compound, symmetry, system, theory, calculated band-gap energy [eV], experiment
A15 Nb₃Ge, Pm3̄n, "(111) biaxial strain, ε = -1%", HSE06, 0.00, "unstrained Nb3Ge (A15, Pm-3n): band gap = 0 eV (a metal, no gap)"
K₃Mg₂F₇ (potassium magnesium fluoride), I4/mmm, -, HSE06, 9.01, -
intermetallic Mo₃Ru₃Ga₂, R3m, -, r2SCAN+SOC, 0.00, -
intermetallic Fe₅Co₂Pd, I4̄m2, "(001) biaxial strain, ε = +1.5%", PBEsol, 0.00, -